Calculated properties

Q: What does r2SCAN give for rhombohedral InGa4P2As3 (R3m) (-2.4% equibiaxial strain in (0001))?
A: The calculated smallest direct gap is 1.141 eV.